First-principles data

Task: estimate the PET-OMAD-S (machine-learned potential) result for In2AlAs3 (C2221, #20).
Answer: Hill-averaged shear modulus G_H 26.96 GPa, Young's modulus (Voigt–Reuss–Hill average) 69.90 GPa, Poisson's ratio (Voigt–Reuss–Hill average) 0.297, calculated Vickers hardness (empirical relation) 4.070 GPa, speed of sound (longitudinal, polycrystalline) 4.290 km s⁻¹ and polycrystalline shear wave velocity 2.307 km s⁻¹

Task: estimate the r2SCAN result for the Sn_Ti defect (site 4 of 4) in HfTi4NbN6 (Pm, #6) (1 out of 8).
Answer: density of states within about 0.4 eV of the Fermi energy 0.391 states/eV per atom

Q: What does r2SCAN+D3(BJ) give for a two-dimensional (2D) nanosheet of HfSnS4 (Pmc21, #26) (3-layer)?
A: The ionization energy is 6.9 eV.

Task: estimate the LDA result for BaSb2AlGaO7 (R3) (remark: doubtful: it includes the strain energy of another functional's geometry).
Answer: formation energy referenced to the R32 phases of BaSb2Al2O7 and BaSb2Ga2O7 0.294 meV per atom

Task: estimate the HSE12 result for Ge substituting for B (site 2 of 2) in Ba5B4O10F2 (C2/c) (1 in 8) (remark: doubtful).
Answer: computed widest band gap in the vicinity of the Fermi level 2.589 eV

Q: What does PBEsol give for the Bi_Hf (q = 0) defect in HfTiBi (Pnma, #62) (24 atoms per supercell, pure elements as reference)?
A: The defect formation enthalpy ΔH_f is 2.1 eV.

Q: What does LDA give for the (1 0 0) facet of HfNi7As2 (I4/mmm, #139) (film 3.7 angstroms in thickness) (remark: doubtful: it includes the strain energy of another functional's geometry)?
A: The surface energy per unit area is 2.3 J m⁻².

Q: What does optB88-vdW give for a sheet of AlCl3 (R-3) (1 layer)?
A: The computed E_g^dir is 5.679 eV.

Q: What does PBEsol give for a neutral Zn vacancy in Ba4ZnAl (P4/mmm) (24-atom cell, from the pure elements)?
A: The defect formation enthalpy ΔH_f is 0.8 eV.

Q: What does r2SCAN+rVV10 give for Na2AgPbCl6 (R3, #146)?
A: The density of states within about 0.4 eV of the Fermi energy is 0.267 states/eV per atom.

Q: What does r2SCAN+rVV10 give for the V_Au (q = 0) defect in Li7AuN2 (Cmmm, #65) (40-atom simulation cell) (remark: doubtful: the moment doesn't fit the electron count, so bands are partly filled on this k-mesh)?
A: The net spin magnetic moment per cell is 0.852 μB and the max. atomic spin moment m_s is 0.021 μB.

Task: estimate the HSE06 result for the (0 0 1) facet of Ti5Ru6Al (Immm, #71) (film 12.9 angstroms in thickness).
Answer: density of states within about 0.2 eV of the Fermi energy 0.351 states/eV per atom